First-principles data

CaIrAl2 (Cmcm) by a calculation of the electrons' pair interaction (RPA screening on LDA's bands) → Coulomb parameter μ 0.25